- CaPtGe(0 0 1) slab (P21/c), thickness t = 13.9 Å: PBEsol surface energy per unit area 1.40 J/m²
- CaHf4Zn5(1 1 0) slab (P4/mmm), thickness t = 9.4 Å: PET-OMAD-S (machine-learned potential) surface energy per unit area 1.51 J/m²